The (111) surface plane of silicon (H-terminated 9.4 Å slab) was studied in GGA-PBEsol, where its z<sub>max</sub> − z<sub>min</sub> of the non-H nuclei in the slab equals 7.003 Å and its minimum pair distance r<sub>min</sub> (H atoms omitted) equals 2.345 Å.
Within LDA, a two-dimensional crystal of Hf<sub>3</sub>S<sub>2</sub>Se<sub>2</sub>Te<sub>2</sub> (C2/m) (2-layer) is found to have a work function Φ of 5.25 eV.
Within GGA-PBE, a two-dimensional crystal of ordered W<sub>0.5</sub>Mo<sub>0.5</sub>Te<sub>1.5</sub>S<sub>0.5</sub> (remark: doubtful) is found to have a density of states N(E) averaged over approximately E<sub>F</sub> ± 0.4 eV of 0.261 states/eV per atom.
Y2TaNbO8 (P1) was studied in GGA-PBEsol, where its theoretical density equals 6.837 g/cm3, its ⟨d<sub>NN</sub>⟩ equals 2.026 Å, its lattice constant a equals 5.146 Å, its b-axis length equals 5.178 Å, its c-axis lattice parameter equals 5.334 Å and its mean Nb–neighbor distance (7 nearest neighbors) equals 2.062 Å.